Formula, System, Functional, Remark, Result
"bare cubic TaN(100), distorted", "reaction Mo(PhEt)2 → C16H19Mo* + H* (by C-H scission, on the surface's metal atoms; Mo(PhEt)2 = bis(ethylbenzene)molybdenum), 1.54 nm² cell", optB88-vdW//r2SCAN+rVV10, r2SCAN+rVV10 missed its lab check on barriers; a higher saddle may lie on the way; a structure isn't fully relaxed; its electronic state is in doubt; the ideal slab's distortion is peculiar to this cell, "transition-state level, with the zero of energy at the separated reactants -0.90 eV"
clean Cu(110) surface, "reaction Ru(tmm)(CO)3 → Ru(tmm)(CO)2* + CO* (Ru(tmm)(CO)3 = tricarbonyl(trimethylenemethane)ruthenium) at a full inhibitor layer of aniline (bound by aniline → C6H6N* + ½ H2; 3.7 per nm²), surface cell area 1.08 nm²", rev-vdW-DF2//r2SCAN+rVV10, "not checked against measurements; from a constrained structure, not a true saddle", "transition-state level, with the zero of energy at the separated reactants 0.90 eV; surface reaction barrier starting from the adsorbed state 1.42 eV; ΔETS = ETS(with inhibitor) − ETS(without inhibitor), best site on each surface 2.14 eV"
bare TiN(100) slab, "reaction Ru(tmm)(CO)3 → Ru(tmm)(CO)2* + CO* (Ru(tmm)(CO)3 = tricarbonyl(trimethylenemethane)ruthenium) at a full inhibitor layer of benzoic acid (bound by PhCOOH → C7H5O2* + ½ H2; 5.6 per nm²), less one molecule per cell,, 1.78 nm² supercell, gas pressure 10 Pa", transition-state theory on r2SCAN+rVV10, "not checked against measurements; from a constrained structure, not a true saddle; other bonds change too; the final products' energy is unknown; with estimated vibrations", "log10 of net reaction events per site per second at 150 °C, disregarding competing reactions -45.8; log10 of net reaction events per site per second at 250 °C, disregarding competing reactions -37.5; log10 of net reaction events per site per second at 350 °C, disregarding competing reactions -31.8"
"amorphous MoO3 with 4.1 OH per nm² (a model of molybdenum's native oxide), carrying the product of O-H* + MoO2Br2 → O-MoO2Br* + HBr", "reaction MoO2Br* + H2 → (MoO2Br·H2)* (with its H-H bond parted), 1.46 nm² cell", rev-vdW-DF2//r2SCAN+rVV10, not checked against measurements; one patch of a glass that a learned potential made; the path was followed in a higher electronic state; the precursor's own reaction is doubtful, "reaction energy with the products still adsorbed, referenced to the separated reactants -0.58 eV"
clean Mo(110) surface, "reaction MoO2Br2 → MoO2Br* + Br* at a full inhibitor layer of butanethiol (bound by BuSH → C4H9S* + ½ H2; 5.9 per nm²), 1.54 nm² supercell, gas pressure 10 Pa", transition-state theory on rev-vdW-DF2//r2SCAN+rVV10, "not checked against measurements; from a constrained structure, not a true saddle; the inhibitors move aside, over an unknown barrier; the top may be a constrained point on the way into the layer; with estimated vibrations", "base-10 logarithm of the reactive sticking coefficient, 400 °C -17.1"
amorphous HfO2 film surface with an areal OH density of 6.7/nm², "(cyclopentadienyl)tris(dimethylamido)hafnium adsorbed on a full inhibitor layer of 1,2,4-triazole (bound by triazole + OH* → C2H2N3* + H2O; 4.2 per nm²), less one molecule per cell,, 1.19 nm² supercell, gas pressure 10 Pa", transition-state theory on r2SCAN+rVV10, not checked against measurements; one patch of a glass that a learned potential made; with estimated vibrations, "common logarithm of the fraction of sites occupied by the intact molecule at equilibrium at 250 °C, disregarding reactions -6.5"
amorphous SiO2 with 4.1 OH per nm², "reaction [C8H18O3P]* + Ru(tmm)(CO)3 → [C8H18O3P]Ru(tmm)(CO)2* + CO (Ru(tmm)(CO)3 = tricarbonyl(trimethylenemethane)ruthenium) at a full inhibitor layer of octylphosphonic acid (bound by OctPO3H2 + OH* → PC8H18O3* + H2O; 4.1 per nm²), 1.45 nm² cell, gas at 10 Pa", transition-state theory on r2SCAN+rVV10, "not checked against measurements; from a constrained structure, not a true saddle; one patch of a glass that a learned potential made; the slab has a lower form; with estimated vibrations", "Ea(from adsorbed state, 250 °C) in the Arrhenius rate law 4.36 eV; log10(ν / s⁻¹) of the reaction out of the adsorbed state at 250 °C 11.9; log10 k_fwd (k_fwd in s⁻¹, adsorbed reactant) at 250 °C -30.1; base-10 logarithm of the reactive sticking coefficient, 250 °C -43.1"
clean Ru(0001) surface, "reaction C5H14NSi* → CH2* + C4H12NSi* at a full inhibitor layer of (dimethylamino)trimethylsilane (bound by SiMe3(NMe2) → SiC5H14N* + ½ H2; 1.9 per nm²), surface cell area 1.57 nm²", transition-state theory on r2SCAN+rVV10, "this method missed its lab check on layers' densities and losses; a lower path may exist; faster ways of decomposing weren't searched; the product can fall back, so it assumes a further step that takes 1 s; the products may lie far above their lowest places; with estimated vibrations", "log10 of net reaction events per site per second at 150 °C, disregarding competing reactions 3.0; log10 of net reaction events per site per second at 250 °C, disregarding competing reactions 2.4; log10 of net reaction events per site per second at 350 °C, disregarding competing reactions 1.9; log10 of net reaction events per site per second at 450 °C, disregarding competing reactions 1.5"
clean W(110) surface, "reaction Mo(NtBu)2(NMe2)2 → Mo(NtBu)2(NMe2)* + NMe2* (Mo(NtBu)2(NMe2)2 = bis(tert-butylimido)bis(dimethylamido)molybdenum) at a full inhibitor layer of aniline (bound by aniline → C6H6N* + ½ H2; 2.7 per nm²), 1.48 nm² supercell, gas pressure 10 Pa", transition-state theory on r2SCAN+rVV10, not checked against measurements; with estimated vibrations, "log10(ν / s⁻¹) of the reaction out of the adsorbed state at 250 °C 9.3; log10 k_fwd (k_fwd in s⁻¹, adsorbed reactant) at 250 °C -14.3"
"bare CoSi2(111), ending in a Si-Co-Si trilayer", "reaction aniline → NHPh* + H* (by N-H scission), 1.10 nm² cell", r2SCAN+rVV10, this method missed its lab check on barriers, "surface reaction barrier starting from the adsorbed state 0.99 eV; transition-state level, with the zero of energy at the separated reactants -0.31 eV"
clean Co(0001) surface, "bis(cyclopentadienyl)cobalt adsorbed on a full inhibitor layer of acetic acid (bound by AcOH → C2H3O2* + ½ H2; 6.8 per nm²), 1.47 nm² supercell, gas pressure 10 Pa", transition-state theory on optB88-vdW//r2SCAN+rVV10, not checked against measurements; its electronic state is in doubt; with estimated vibrations, "common logarithm of the fraction of sites occupied by the intact molecule at equilibrium at 250 °C, disregarding reactions -9.2"
"Si(100)-(2×1), with one NH2 and one H on each dimer, and every NH2 on the same side of the row", "reaction [C4H9S]* + HfCl4 → Cl* + [C4H9S]HfCl3 at a full inhibitor layer of butanethiol (bound by BuSH + NH2* → C4H9S* + NH3; 3.4 per nm²), less one molecule per cell,, 1.18 nm² cell, gas at 10 Pa", transition-state theory on HSE06-D3(BJ)//r2SCAN+rVV10, not checked against measurements; the separated products may be too high; with estimated vibrations, activation energy from the local Arrhenius slope for gaseous product desorption at 250 °C 1.58 eV; base-10 logarithm of the product desorption rate constant in s⁻¹ at 250 °C 5.5